Relaxed structures from a DFT study of Mn on B's site at the B core of the 30° Shockley partial in BP (F-43m)

They can include metastable forms and reference structures, such as a clean host or a free molecule. Learned potentials proposed many of the starting structures, and made any amorphous part.

The defect in the perfect supercell (B287MnP288, charge -2, net moment 4.2 μB), relaxed in r2SCAN:
576
Lattice="16.6672 -15.714 0 16.6672 15.714 0 0 0 12.8304" pbc="T T T"
P 16.667 -13.747 0.002
B 18.517 -13.096 0.002
P 12.963 -11.126 0.002
P 18.515 -11.132 0.001
B 14.814 -10.473 0.001
B 20.365 -10.48 0.001
P 9.259 -8.509 0.002
P 14.813 -8.51 0.001
P 20.364 -8.515 0.002
B 11.11 -7.855 0.001
B 16.664 -7.857 0
B 22.212 -7.862 0.003
P 11.11 -5.891 0.001
P 16.662 -5.893 0
P 22.181 -5.891 0.025
B 7.408 -5.236 0.001
B 12.961 -5.238 0
B 18.511 -5.239 0.001
B 24.012 -5.244 0.025
P 7.408 -3.273 0.001
P 12.962 -3.274 0
P 18.516 -3.274 0
P 24.073 -3.272 0
P 29.631 -3.273 0.002
B 3.704 -2.619 0.002
B 9.259 -2.618 0
B 14.814 -2.621 0
B 20.368 -2.619 0.001
B 25.911 -2.557 0.026
P 3.703 -0.655 0.001
P 9.259 -0.655 0
P 14.815 -0.657 0
P 20.37 -0.654 0.001
P 25.911 -0.615 0.027
P 31.485 -0.65 0.002
B 0.001 0.002 0.003
B 5.554 -0.001 0.001
B 11.111 -0.001 0
B 16.667 -0.002 0
B 22.221 0.003 0.001
B 27.78 0.012 0.004
P 5.553 1.962 0
P 11.112 1.963 0
P 16.668 1.962 0
P 22.222 1.967 0.002
P 27.779 1.973 0.004
B 7.406 2.616 0.001
B 12.966 2.613 0
B 18.519 2.619 0.001
B 24.072 2.628 0.003
B 29.632 2.627 0.002
P 7.403 4.578 0
P 12.966 4.576 0.003
P 18.52 4.583 0.001
P 24.073 4.589 0.002
B 9.258 5.236 0.002
B 14.818 5.235 0.001
B 20.372 5.239 0.001
B 25.926 5.242 0.002
P 9.259 7.2 0
P 14.818 7.2 0.002
P 20.372 7.204 0.002
B 11.136 7.807 0.037
B 16.671 7.856 0.002
B 22.224 7.86 0.002
P 16.674 9.821 0.004
P 22.225 9.824 0.001
B 13.019 10.469 0.038
B 18.524 10.476 0.002
P 18.52 12.44 0.002
B 14.816 13.097 0.004
P 11.231 9.737 0.19
B 15.74 -13.094 1.606
P 15.739 -11.13 1.605
P 21.295 -11.132 1.604
B 12.036 -10.472 1.606
B 17.589 -10.477 1.605
P 12.036 -8.509 1.605
P 17.588 -8.513 1.605
P 23.146 -8.513 1.604
B 8.333 -7.854 1.605
B 13.887 -7.856 1.605
B 19.437 -7.859 1.606
P 8.334 -5.891 1.605
P 13.886 -5.892 1.604
P 19.424 -5.893 1.613
P 25 -5.894 1.601
B 10.185 -5.237 1.604
B 15.736 -5.239 1.604
B 21.263 -5.24 1.618
P 4.631 -3.272 1.605
P 10.185 -3.273 1.604
P 15.739 -3.276 1.604
P 21.291 -3.274 1.607
P 26.853 -3.272 1.602
B 6.482 -2.618 1.605
B 12.036 -2.619 1.604
B 17.591 -2.62 1.604
B 23.146 -2.617 1.603
B 28.706 -2.617 1.605
P 0.928 -0.653 1.606
P 6.481 -0.655 1.605
P 12.037 -0.656 1.603
P 17.593 -0.656 1.604
P 28.704 -0.652 1.606
P 23.147 -0.649 1.607
B 2.778 0.001 1.606
B 8.333 -0.001 1.605
B 13.89 -0.004 1.603
B 19.444 0 1.604
B 24.991 0.034 1.619
B 30.557 0.002 1.606
P 2.777 1.965 1.605
P 8.333 1.962 1.604
P 13.891 1.959 1.604
P 19.445 1.964 1.605
P 24.994 1.985 1.615
P 30.556 1.966 1.606
B 4.628 2.618 1.605
B 10.185 2.615 1.605
B 15.743 2.616 1.604
B 21.296 2.621 1.605
B 26.851 2.627 1.608
P 10.188 4.577 1.606
P 15.744 4.58 1.605
P 21.297 4.585 1.605
P 26.852 4.589 1.607
B 6.48 5.236 1.604
B 12.05 5.208 1.622
B 17.595 5.237 1.605
B 23.148 5.243 1.606
P 12.051 7.16 1.623
P 17.596 7.201 1.605
P 23.149 7.206 1.605
B 8.332 7.855 1.604
B 13.898 7.85 1.61
B 19.448 7.858 1.606
P 13.934 9.822 1.624
P 19.45 9.822 1.606
B 15.773 10.474 1.623
B 21.3 10.478 1.605
P 15.747 12.44 1.608
B 17.597 13.097 1.607
B 26.862 -5.245 1.654
P 16.666 -13.749 3.209
B 18.518 -13.095 3.209
P 12.961 -11.129 3.209
P 18.517 -11.131 3.208
B 14.812 -10.475 3.209
B 20.369 -10.477 3.208
P 9.259 -8.508 3.209
P 14.812 -8.512 3.209
P 20.368 -8.512 3.208
B 11.11 -7.854 3.209
B 16.662 -7.857 3.209
B 22.219 -7.858 3.208
P 11.109 -5.891 3.208
P 16.657 -5.893 3.211
P 22.215 -5.893 3.208
B 7.41 -5.236 3.208
B 12.959 -5.238 3.207
B 18.503 -5.239 3.212
B 24.072 -5.241 3.206
P 7.408 -3.273 3.208
P 12.962 -3.274 3.207
P 18.515 -3.274 3.209
P 24.075 -3.274 3.206
P 29.632 -3.274 3.209
B 3.707 -2.617 3.21
B 9.259 -2.619 3.208
B 14.814 -2.622 3.207
B 20.367 -2.618 3.209
B 25.929 -2.616 3.207
P 3.705 -0.654 3.209
P 9.26 -0.656 3.208
P 14.816 -0.659 3.207
P 20.369 -0.653 3.21
P 31.483 -0.654 3.209
P 25.924 -0.648 3.21
B 0 0.001 3.21
B 5.556 0 3.209
B 11.112 -0.003 3.208
B 16.667 -0.002 3.207
B 22.22 0.003 3.21
B 27.778 0.003 3.21
P 5.556 1.964 3.208
P 11.113 1.96 3.209
P 16.669 1.962 3.208
P 22.221 1.969 3.21
P 27.777 1.967 3.21
B 7.407 2.618 3.208
B 12.969 2.604 3.213
B 18.52 2.618 3.208
B 24.07 2.634 3.214
B 29.629 2.621 3.21
P 7.407 4.582 3.207
P 12.971 4.563 3.216
P 18.521 4.582 3.208
P 24.072 4.593 3.213
B 9.26 5.235 3.208
B 14.82 5.231 3.211
B 20.372 5.239 3.209
B 25.925 5.243 3.21
P 9.26 7.2 3.208
P 14.822 7.197 3.211
P 20.374 7.203 3.209
B 11.115 7.85 3.211
B 16.675 7.855 3.212
B 22.224 7.861 3.209
P 11.109 9.822 3.234
P 16.689 9.821 3.217
P 22.227 9.824 3.208
B 12.971 10.475 3.212
B 18.534 10.476 3.215
P 18.524 12.441 3.211
B 14.818 13.095 3.21
B 15.74 -13.094 4.813
P 15.739 -11.13 4.812
P 21.296 -11.131 4.811
B 12.035 -10.474 4.813
B 17.59 -10.476 4.812
P 12.035 -8.51 4.812
P 17.589 -8.512 4.812
P 23.147 -8.511 4.811
B 8.333 -7.853 4.813
B 13.885 -7.856 4.812
B 19.441 -7.858 4.811
P 8.334 -5.89 4.813
P 13.882 -5.892 4.812
P 19.437 -5.893 4.811
P 25.001 -5.893 4.812
B 10.185 -5.237 4.812
B 15.73 -5.239 4.811
B 21.291 -5.239 4.811
B 26.857 -5.242 4.812
P 4.633 -3.272 4.813
P 10.185 -3.274 4.812
P 15.737 -3.275 4.811
P 21.295 -3.274 4.812
P 26.852 -3.274 4.813
B 6.483 -2.618 4.812
B 12.036 -2.621 4.812
B 17.589 -2.619 4.811
B 23.149 -2.62 4.812
B 28.706 -2.618 4.813
P 0.927 -0.654 4.813
P 6.482 -0.654 4.812
P 12.038 -0.658 4.811
P 17.591 -0.655 4.812
P 23.148 -0.654 4.812
P 28.703 -0.653 4.813
B 2.778 0.001 4.813
B 8.334 0 4.812
B 13.892 -0.01 4.811
B 19.442 0.001 4.812
B 25 0.006 4.813
B 30.556 0.001 4.813
P 13.895 1.949 4.811
P 2.777 1.965 4.812
P 8.334 1.963 4.811
P 19.444 1.965 4.812
P 24.998 1.971 4.813
P 30.555 1.965 4.813
B 4.629 2.619 4.812
B 10.187 2.616 4.811
B 15.744 2.613 4.812
B 21.295 2.623 4.813
B 26.851 2.623 4.813
P 10.187 4.58 4.811
P 15.747 4.577 4.812
P 21.297 4.587 4.813
P 26.851 4.587 4.813
B 6.481 5.237 4.811
B 12.042 5.228 4.812
B 17.598 5.235 4.812
B 23.146 5.249 4.813
P 12.04 7.195 4.812
P 17.6 7.199 4.813
P 23.148 7.209 4.813
B 8.333 7.855 4.811
B 13.893 7.854 4.812
B 19.451 7.857 4.813
P 13.897 9.821 4.813
P 19.46 9.822 4.813
B 15.752 10.475 4.813
B 21.306 10.478 4.813
P 15.744 12.44 4.813
B 17.596 13.096 4.813
P 16.666 -13.749 6.416
B 18.518 -13.095 6.416
P 12.961 -11.129 6.416
P 18.517 -11.131 6.415
B 14.812 -10.475 6.416
B 20.368 -10.477 6.415
P 9.259 -8.508 6.416
P 14.812 -8.512 6.415
P 20.367 -8.512 6.415
B 11.11 -7.854 6.416
B 16.662 -7.857 6.414
B 22.219 -7.858 6.415
P 11.109 -5.891 6.416
P 16.657 -5.893 6.412
P 22.215 -5.893 6.415
B 7.41 -5.236 6.417
B 12.959 -5.238 6.416
B 18.503 -5.239 6.41
B 24.072 -5.242 6.418
P 7.408 -3.273 6.416
P 12.962 -3.274 6.416
P 18.514 -3.274 6.414
P 24.075 -3.274 6.418
P 29.632 -3.274 6.417
B 3.706 -2.617 6.416
B 9.26 -2.619 6.416
B 14.814 -2.622 6.416
B 20.367 -2.618 6.414
B 25.929 -2.616 6.419
P 3.705 -0.654 6.416
P 9.26 -0.656 6.415
P 14.816 -0.659 6.416
P 20.369 -0.653 6.414
P 31.483 -0.654 6.417
P 25.924 -0.648 6.416
B 0 0.001 6.417
B 5.556 0 6.416
B 11.112 -0.003 6.415
B 16.667 -0.002 6.416
B 22.22 0.003 6.415
B 27.778 0.003 6.417
P 5.556 1.964 6.415
P 11.113 1.96 6.414
P 16.669 1.962 6.416
P 22.221 1.968 6.415
P 27.777 1.967 6.417
B 7.407 2.618 6.415
B 12.969 2.604 6.41
B 18.52 2.618 6.416
B 24.07 2.634 6.412
B 29.629 2.621 6.417
P 7.407 4.582 6.415
P 12.971 4.563 6.408
P 18.521 4.582 6.417
P 24.072 4.593 6.414
B 9.26 5.235 6.415
B 14.82 5.231 6.413
B 20.372 5.239 6.417
B 25.925 5.243 6.416
P 9.26 7.2 6.415
P 14.822 7.197 6.414
P 20.374 7.203 6.418
B 11.115 7.85 6.413
B 16.675 7.855 6.414
B 22.224 7.861 6.418
P 11.109 9.822 6.391
P 16.689 9.821 6.409
P 22.227 9.824 6.418
B 12.971 10.475 6.414
B 18.534 10.476 6.412
P 18.524 12.441 6.416
B 14.818 13.095 6.417
B 15.74 -13.094 8.02
P 15.738 -11.13 8.019
P 21.295 -11.132 8.019
B 12.036 -10.472 8.02
B 17.589 -10.477 8.019
P 12.036 -8.509 8.02
P 17.588 -8.513 8.018
P 23.146 -8.513 8.019
B 8.333 -7.854 8.021
B 13.887 -7.856 8.02
B 19.437 -7.859 8.017
P 8.334 -5.89 8.021
P 13.886 -5.892 8.019
P 19.424 -5.893 8.009
P 24.999 -5.894 8.022
B 10.185 -5.237 8.021
B 15.736 -5.239 8.019
B 21.262 -5.24 8.005
B 26.862 -5.245 7.971
P 4.631 -3.272 8.021
P 10.185 -3.273 8.02
P 15.739 -3.276 8.019
P 21.29 -3.274 8.017
P 26.853 -3.273 8.023
B 6.482 -2.618 8.02
B 12.036 -2.619 8.02
B 17.591 -2.62 8.019
B 23.146 -2.617 8.021
B 28.705 -2.617 8.021
P 0.928 -0.653 8.02
P 6.481 -0.655 8.02
P 12.037 -0.656 8.019
P 17.593 -0.656 8.019
P 28.704 -0.652 8.021
P 23.146 -0.649 8.017
B 2.778 0.001 8.02
B 8.333 -0.001 8.019
B 13.89 -0.004 8.019
B 19.444 0 8.019
B 24.991 0.033 8.007
B 30.556 0.002 8.021
P 2.777 1.965 8.02
P 8.333 1.961 8.018
P 13.891 1.959 8.019
P 19.445 1.964 8.02
P 24.994 1.984 8.011
P 30.556 1.966 8.02
B 4.628 2.618 8.019
B 10.185 2.614 8.018
B 15.743 2.616 8.019
B 21.296 2.621 8.02
B 26.851 2.627 8.019
P 10.188 4.577 8.017
P 15.744 4.58 8.02
P 21.297 4.585 8.021
P 26.852 4.589 8.02
B 6.479 5.236 8.018
B 12.05 5.208 8.002
B 17.595 5.237 8.02
B 23.148 5.243 8.02
P 12.051 7.159 8.001
P 17.596 7.201 8.02
P 23.149 7.206 8.021
B 8.332 7.855 8.019
B 13.898 7.85 8.015
B 19.448 7.858 8.021
P 13.933 9.822 8.002
P 19.45 9.822 8.02
B 15.772 10.474 8.003
B 21.3 10.478 8.021
P 15.747 12.44 8.019
B 17.596 13.097 8.02
P 11.229 9.736 9.435
P 16.667 -13.748 9.624
B 18.517 -13.096 9.623
P 12.963 -11.126 9.623
P 18.515 -11.132 9.622
B 14.814 -10.473 9.623
B 20.365 -10.48 9.622
P 9.259 -8.509 9.624
P 14.813 -8.51 9.623
P 20.364 -8.515 9.621
B 11.11 -7.855 9.624
B 16.664 -7.857 9.623
B 22.212 -7.862 9.62
P 11.11 -5.891 9.624
P 16.662 -5.893 9.623
P 22.18 -5.891 9.598
B 7.408 -5.236 9.624
B 12.961 -5.237 9.623
B 18.511 -5.239 9.621
B 24.011 -5.244 9.598
P 7.408 -3.273 9.624
P 12.962 -3.274 9.623
P 18.516 -3.274 9.622
P 24.072 -3.272 9.624
P 29.631 -3.273 9.624
B 3.704 -2.619 9.624
B 9.259 -2.618 9.623
B 14.814 -2.621 9.623
B 20.368 -2.619 9.623
B 25.911 -2.558 9.6
P 3.703 -0.655 9.624
P 9.259 -0.655 9.623
P 14.815 -0.657 9.623
P 20.37 -0.654 9.623
P 25.911 -0.616 9.599
P 31.485 -0.65 9.625
B 0.001 0.002 9.623
B 5.554 -0.001 9.623
B 11.111 -0.001 9.623
B 16.667 -0.002 9.623
B 22.221 0.003 9.623
B 27.78 0.012 9.622
P 5.553 1.962 9.623
P 11.112 1.963 9.623
P 16.668 1.962 9.623
P 22.222 1.967 9.624
P 27.779 1.972 9.623
B 7.406 2.616 9.622
B 12.966 2.613 9.623
B 18.519 2.619 9.624
B 24.072 2.628 9.623
B 29.632 2.627 9.624
P 7.403 4.578 9.623
P 12.966 4.576 9.621
P 18.52 4.583 9.624
P 24.073 4.589 9.624
B 9.258 5.236 9.62
B 14.818 5.235 9.623
B 20.372 5.239 9.624
B 25.926 5.242 9.624
P 9.259 7.2 9.622
P 14.818 7.2 9.623
P 20.372 7.204 9.625
B 11.136 7.806 9.586
B 16.671 7.856 9.624
B 22.224 7.86 9.625
P 16.675 9.821 9.622
P 22.225 9.824 9.625
B 13.017 10.469 9.588
B 18.524 10.476 9.625
P 18.52 12.44 9.625
B 14.815 13.096 9.623
B 15.747 -13.083 11.228
P 15.743 -11.124 11.228
P 21.283 -11.148 11.227
B 12.037 -10.473 11.228
B 17.593 -10.473 11.227
P 23.122 -8.553 11.226
P 12.036 -8.509 11.228
P 17.591 -8.51 11.227
B 8.333 -7.854 11.228
B 13.887 -7.856 11.227
B 19.441 -7.857 11.226
P 24.765 -5.977 11.226
P 8.334 -5.891 11.228
P 13.886 -5.892 11.227
P 19.436 -5.892 11.226
B 10.185 -5.237 11.227
B 15.737 -5.239 11.227
B 21.284 -5.238 11.226
Mn 26.845 -5.232 11.228
P 4.63 -3.272 11.228
P 10.185 -3.273 11.227
P 15.739 -3.275 11.226
P 21.294 -3.273 11.227
P 26.853 -3.023 11.229
B 6.482 -2.618 11.228
B 12.037 -2.619 11.227
B 17.591 -2.62 11.226
B 23.146 -2.617 11.227
B 28.735 -2.558 11.228
P 0.924 -0.656 11.228
P 6.481 -0.654 11.227
P 12.037 -0.656 11.227
P 17.593 -0.656 11.227
P 23.148 -0.652 11.228
P 28.734 -0.616 11.228
B 2.774 -0.004 11.228
B 8.333 0 11.227
B 13.89 -0.003 11.226
B 19.445 0 11.227
B 24.997 0.013 11.228
B 30.573 0.032 11.229
P 2.772 1.958 11.227
P 8.333 1.964 11.227
P 13.891 1.96 11.227
P 19.445 1.964 11.227
P 24.998 1.973 11.228
P 30.567 1.983 11.228
B 4.62 2.608 11.227
B 10.185 2.619 11.226
B 15.742 2.616 11.227
B 21.297 2.621 11.228
B 26.852 2.624 11.228
P 10.186 4.584 11.226
P 15.743 4.581 11.227
P 21.297 4.585 11.228
P 26.852 4.587 11.228
B 6.457 5.21 11.226
B 12.042 5.234 11.227
B 17.594 5.237 11.228
B 23.148 5.243 11.228
P 12.041 7.198 11.227
P 17.596 7.202 11.228
P 23.149 7.206 11.228
B 8.287 7.808 11.227
B 13.893 7.854 11.228
B 19.447 7.858 11.228
P 13.894 9.819 11.228
P 19.449 9.822 11.228
B 15.745 10.472 11.228
B 21.299 10.478 11.228
P 15.739 12.439 11.228
B 17.591 13.093 11.228
